compound	case	functional	remark	result
isolated neutral F–Xe atom pair	zero of energy at infinitely separated atoms, lowest electronic state obtained	scalar-relativistic ωB97M-V	not checked against measurements	energy relative to the separated atoms at R = 1.1 Å 48.78 eV; energy relative to the separated atoms at R = 1.2 Å 29.68 eV; energy relative to the separated atoms at R = 1.3 Å 18.11 eV; energy relative to the separated atoms at R = 1.4 Å 11.06 eV; energy relative to the separated atoms at R = 1.5 Å 6.713 eV; energy relative to the separated atoms at R = 1.6 Å 3.990 eV
an isolated pair of neutral Hf and Pb atoms	lowest electronic state found, relative to the separate atoms	scalar-relativistic ωB97M-V	not checked against measurements; lacks spin-orbit coupling, which matters here	energy relative to the separated atoms at R = 1.2 Å 142.5 eV; energy relative to the separated atoms at R = 1.3 Å 95.06 eV; energy relative to the separated atoms at R = 1.4 Å 63.58 eV; energy relative to the separated atoms at R = 1.5 Å 42.43 eV; energy relative to the separated atoms at R = 1.6 Å 28.00 eV; energy relative to the separated atoms at R = 1.8 Å 11.47 eV
an isolated pair of neutral O and Hg atoms	lowest electronic state found, relative to the separate atoms	scalar-relativistic PBE0	not checked against measurements	energy relative to the separated atoms at R = 0.2 Å 10007.4 eV; energy relative to the separated atoms at R = 0.25 Å 6205.6 eV; energy relative to the separated atoms at R = 0.3 Å 4012.8 eV; energy relative to the separated atoms at R = 0.35 Å 2693.1 eV; energy relative to the separated atoms at R = 0.4 Å 1879.7 eV; energy relative to the separated atoms at R = 0.45 Å 1351.5 eV
isolated neutral Br–Nb atom pair	zero of energy at infinitely separated atoms, lowest electronic state obtained	scalar-relativistic r²SCAN	not checked against measurements	energy relative to the separated atoms at R = 1.3 Å 51.50 eV; energy relative to the separated atoms at R = 1.4 Å 32.84 eV; energy relative to the separated atoms at R = 1.5 Å 20.43 eV; energy relative to the separated atoms at R = 1.6 Å 12.11 eV; energy relative to the separated atoms at R = 1.8 Å 2.625 eV; energy relative to the separated atoms at R = 2 Å -1.770 eV